DFT results

Mo₂O₆·H₂O (P-1) by r2SCAN+rVV10 => net magnetic moment 0.0 μB/atom
KAlTe₂ (I4/mcm) by DFT-r2SCAN => net magnetic moment 0.0 μB/atom
ScGa₂Al₃ (P4/mmm) by DFT-r2SCAN => net magnetic moment 0.0 μB/atom
LaNiAsH (P4/nmm) by DFT-r2SCAN => net magnetic moment 0.0 μB/atom
SrInGa (Pnma) by DFT-r2SCAN => net magnetic moment 0.0 μB/atom
Ag₂WO₄ (silver tungstate) (Pmn2₁) by DFT-r2SCAN => net magnetic moment 0.0 μB/atom
CsNbO2F2 (Amm2) by DFT-r2SCAN => net magnetic moment 0.0 μB/atom
cubic zirconium monoxide by DFT-r2SCAN => net magnetic moment 0.0 μB/atom
La₂MgBe₂Si₄ (Cmmm) by DFT-PBEsol => net magnetic moment 0.0 μB/atom
Tl₂ZrS₃ (P2₁/m) by DFT-r2SCAN => net magnetic moment 0.0 μB/atom
PbNbO₃ (Pm-3m) by DFT-r2SCAN => net magnetic moment 0.0 μB/atom
rock-salt GaTe (Fm-3m) by DFT-r2SCAN => net magnetic moment 0.0 μB/atom
CuS₂ (copper disulfide) (R-3m) by r2SCAN+rVV10 => net magnetic moment 0.0 μB/atom
LiAuF₂ (R-3m) by DFT-r2SCAN => net magnetic moment 0.0 μB/atom
LiBiS₂ (I4₁/amd) by DFT-r2SCAN => net magnetic moment 0.0 μB/atom
La₄PoO₄Se (P4/mmm) by DFT-r2SCAN => net magnetic moment 0.0 μB/atom
HfRhGa (P-62m) by DFT-r2SCAN => net magnetic moment 0.0 μB/atom
NiTa2S5 (Cmcm) by r2SCAN+rVV10 => net magnetic moment 0.0 μB/atom
BaMg₄Ge₂ (P4₂/mnm) by DFT-r2SCAN => net magnetic moment 0.0 μB/atom
Ca₂P₂O₇ (calcium pyrophosphate) (C2/m) by DFT-HSE06 => net magnetic moment 0.0 μB/atom
ThRh₂Si₂ (I4/mmm) by DFT-PBEsol => net magnetic moment 0.0 μB/atom
BaSr2Ge2N2 (P21/m) by r2SCAN+rVV10 => net magnetic moment 0.0 μB/atom
As₂Se₃ (arsenic triselenide) (C2) by r2SCAN+rVV10 => net magnetic moment 0.0 μB/atom
Zr₂TiTe (I-4) by DFT-r2SCAN => net magnetic moment 0.0 μB/atom
Cs₂VOF₅ (Cm) by DFT-r2SCAN => net magnetic moment 0.0 μB/atom
CsK₂OI (P6₃/mmc) by r2SCAN+rVV10 => net magnetic moment 0.0 μB/atom
zinc-blende AlAs (F-43m) by r2SCAN+rVV10 => net magnetic moment 0.0 μB/atom
Ba₂ScPaO₆ (I4/m) by DFT-r2SCAN => net magnetic moment 0.0 μB/atom
LiCd₂Ga (Fm-3m) by DFT-r2SCAN => net magnetic moment 0.0 μB/atom
BeRh₂O₄ (Fd-3m) by DFT-r2SCAN => net magnetic moment 0.0 μB/atom
NdRe₆Si₂ (I4/mmm) by DFT-PBEsol (remark: 4f moments left out) => net magnetic moment 0.0 μB/atom
Cd₂SiS₄ (I-42m) by r2SCAN+rVV10 => net magnetic moment 0.0 μB/atom